amorphous InGaZnO4 of low density (5.53 g/cm³), O atom (bonded to 2 In and 2 Zn; 3.42 Å from the defect) at an O vacancy holding two H (charge 0; as two H on metals; the missing O was bonded to 3 In and 1 Ga; nearest metals Ga at 1.9 Å, In at 2.3 Å, In at 2.4 Å, In at 2.8 Å and In at 3.6 Å)
functional: DFT (r2SCAN)
remark: not checked against measurements; a learned potential made the glass; includes a lasting rearrangement of the glass; with the core hole its sign may differ
initial-state O 1s core-level shift (CLS) from the mean O binding energy in the defect-free film: -0.16 eV
initial-state O 1s core-level binding energy shift relative to the same atom in the defect-free structure: 0.19 eV